harmonic transition-state theory on rev-vdW-DF2 predicts that the elementary step SiH₃CH₃* → CH₃* + SiH₃* over the Co/Si termination of CoSi(100) after deposition of 20.5 Co atoms per nm² (surface cell area 1.17 nm²) (remark: this method missed its lab check on clean surfaces' barriers; the path may rise further; only an estimate, as no saddle converged; further bonds break past the saddle) has a log10 of the fraction of gas-phase collisions with the surface that lead to reaction at 300 °C of 0.0.

HSE predicts that Mo_Al near the a-Al₂O₃/a-InGa₃Zn₂O₈ interface (at a depth of 0.0 Å in amorphous InGa₃Zn₂O₈ from interface 1, 5-fold coordinated by O) (remark: one site in one model; the glass itself may hold the carrier) has an ε(+2/+1) − E_VBM, a-InGa₃Zn₂O₈ of 2.46 eV, a (+2/+1) charge transition level below the CBM of amorphous InGa₃Zn₂O₈ of 0.40 eV, an ε(+2/+1) − E_VBM, a-Al₂O₃ of 2.20 eV and a (+2/+1) charge transition level below the CBM of amorphous Al₂O₃ of 3.24 eV.

r2SCAN molecular dynamics gives the recoil ejection of SiCl from the surface of α-cristobalite SiO₂(101) at a coverage of 4.9 Cl/nm² (1.63 nm² cell, 0 K, one simulation of a 39.05 eV kick along the outward normal to the whole SiCl unit, which is anchored by 3 Si-O bonds and whose Si sits 1.88 Å below the top atom) an E_kin,⊥(SiCl) at t = 40.3 fs of 18.38 eV, an E_kin,⊥(SiCl) at t = 47.53 fs of 17.34 eV, an E_kin,⊥(SiCl) at t = 53.98 fs of 16.80 eV, an E_kin,⊥(SiCl) at t = 61.74 fs of 16.44 eV and an E_kin,⊥(SiCl) at t = 68.58 fs of 16.29 eV.

binary-encounter-Bethe (BEB) theory on G0W0 levels//ωB97X-D3(BJ) predicts that gaseous MoHCl (name: chlorohydridomolybdenum) (remark: not checked against measurements) has a ⟨σ_ion v⟩ for Maxwellian electrons at kT_e = 2 eV of 5.3e-16 m³/s, a ⟨σ_ion v⟩ for Maxwellian electrons at kT_e = 3 eV of 3.7e-15 m³/s, a ⟨σ_ion v⟩ for Maxwellian electrons at kT_e = 5 eV of 2e-14 m³/s and a ⟨σ_ion v⟩ for Maxwellian electrons at kT_e = 10 eV of 8.9e-14 m³/s.

transition-state theory on PBEsol gives a single Al adatom on Al(111) with Mo in a quarter of its top layer (remark: not checked against measurements; the added element's arrangement is assumed; the prefactor is assumed, and may be tenfold off) an atomic exchange rate per path, adatom with surface atom, at 25 °C of 3.5e+10 s⁻¹ and an atomic exchange rate per path, adatom with surface atom, at 100 °C of 8.7e+10 s⁻¹.

r2SCAN+rVV10 predicts that the reaction GeH3SiH3(g) + H* → SiH3* + GeH4(g) (exchange with a surface group; the two bonds swap partners) at a surface Ge atom on H-terminated Ge(111) (1.25 nm² surface cell) (remark: not checked against measurements) has an Ea from the adsorbed state of 2.12 eV, a transition-state energy relative to the separated reactants of 1.92 eV, a barrier for the back reaction of the adsorbed products of 2.33 eV and an energetic span of the reaction path, desorption included (largest rise from any state to a later one) of 2.12 eV.

r²SCAN gives an Al_Sn center in rutile SnO₂ (space group P4₂/mnm) (spin-polarized, total moment 1 μB at charge state 0 and 0 μB at charge state -1) (remark: such energies were too low in their lab check) a vertical emission energy for recombination of a conduction band electron with the defect in charge state 0 of 1.19 eV and a vertical hole photoionization energy of the defect in charge state 0 of 0.59 eV.

r²SCAN predicts that interstitial Rh in amorphous Ta₂O₅ (εF = Eg/2, referenced to the VBM) (remark: not checked against measurements; a learned potential made the glass) has an equilibrium charge state of 2 e.

RPBE//rev-vdW-DF2 predicts that the formation of TaNI₂* and HI* from TaNI₃* and H* on the nitrogen-terminated (101̄1) facet of ε-TaN (remark: the barrier may be too low, as DFT didn't follow the whole path; the saddle is mainly another motion than the bond's breaking) has a transition-state energy relative to the separately adsorbed reactants of 2.54 eV.

DD-r2SCAN gives a W_Hf-Hᵢ pair in HfZrO₄ (space group Pc) (total magnetization (μB): 1 for q = 0, 2 for q = -1, metastable minimum for q = 0) (remark: the host also self-traps holes; such values missed their lab check) a vertical emission energy for radiative hole capture at charge state -1 of 3.09 eV and a vertical hole photoionization energy of the defect in charge state 0 of 5.36 eV.

rev-vdW-DF2 predicts that CH3 adsorbed on Mo(110) precovered with 12.5 CO per nm² (1.12 nm² cell) (remark: this method missed its lab check on clean surfaces) has a ΔE_ads (negative for stable adsorption) of -1.51 eV and a change in E_ads with respect to the pristine surface (positive = less strongly bound) of 1.17 eV.

r²SCAN gives a Ga atom (bonded to 4 O; 2.70 Å from the defect) at an O vacancy (charge +2; the missing O was bonded to 1 In and 2 Ga; nearest metals Ga at 1.8 Å, In at 2.4 Å, Ga at 2.7 Å, Ga at 3.2 Å and In at 3.6 Å) in amorphous In-Ga-Zn oxide (In:Ga:Zn = 1:1:2) (remark: such values missed their lab check; a learned potential made the glass) a quadrupole interaction constant C_Q of the ⁷¹Ga nucleus of 20.0 MHz and a quadrupole asymmetry parameter η of 0.70.

RPBE on rescaled rev-vdW-DF2 geometries gives platinum incorporated substitutionally at one lattice site 1.7 Å into ferromagnetic nickel from its (100) surface (remark: the same calculation in rev-vdW-DF2 missed its lab check on pure metals) an energy to replace one nickel atom with platinum, using solid platinum and ferromagnetic solid nickel as reservoirs of -0.18 eV and a segregation energy E_seg with respect to the same type of site at a depth of 5.2 Å (negative if this site is favoured) of 0.04 eV.

PBEsol on HSE06 geometries gives a Cu_Mg center in rocksalt MgO (charge +1, spin 1, about Oh symmetry, nucleus: Mg with 6 O at 2.07 to 2.21 Å, 4.24 Å from the atom with the most spin, mean of 6 alike) (remark: the isotropic part lacks core polarization) an A_iso(²⁵Mg) of -0.56 MHz and an anisotropic ²⁵Mg hyperfine coupling constant b (A∥ = a + 2b) of -0.20 MHz.

RPBE on r2SCAN geometries predicts that Li interstitial migration in MoC (space group P6̄m2) (remark: not checked against measurements) has a barrier to migration parallel to the (001) plane of 3.51 eV, an Em (3D), upper bound of 4.44 eV and a formation energy of the highest transition state for Li migration, referenced to bulk Li of 6.01 eV.

r²SCAN predicts that an O atom (bonded to 4 Zn; 3.26 Å from the defect) at an O vacancy holding two H (charge +2; as one H on metal and a hydroxyl; the missing O was bonded to 4 Zn; nearest metals Zn at 1.8 Å, Zn at 2.1 Å, Zn at 2.7 Å, Zn at 2.9 Å and Ga at 3.5 Å) in amorphous In-Ga-Zn-O (In:Ga:Zn = 1:3:6) (remark: not checked against measurements; a learned potential made the glass; without the cell's charged background, about 0.2 eV higher per unit of positive charge; with the core hole its sign may differ) has an initial-state O 1s core-level binding energy shift relative to the O average in the defect-free film of 0.20 eV and an initial-state O 1s core-level binding energy shift relative to the same atom in the defect-free structure of -0.02 eV.